First-principles data

Q: What does PBEsol on rescaled r2SCAN geometries give for the Si_Mo-H_i pair in Mo (molybdenum) (Im-3m, #229) (108-site supercell, 3.62 Å apart, sharing 1 host neighbour, H beside 4 Mo) (remark: not checked against measurements)?
A: The binding energy of the complex (positive if association is favoured) is 0.024 eV.

Task: estimate the r2SCAN with half a core hole result for the mean spectrum of 8 random O atoms in amorphous phase of In-Ga-Zn-O with 3:1:1 cation stoichiometry (defect-free, quenched sample 8, 1 eV broadening, energy scale calibrated to ZnO's measured peak) (remark: such values missed their lab check; a learned potential made the glass).
Answer: O K-edge absorption onset at a cross section of 0.25 Mb 531.56 eV, center of gravity of the O K-edge absorption from 528 to 548 eV 538.59 eV, O K-edge XAS peak position (1st of 2 peaks) 534.9 eV and E<sub>peak</sub> (O K-edge XAS, 2nd of 2 peaks) 537.8 eV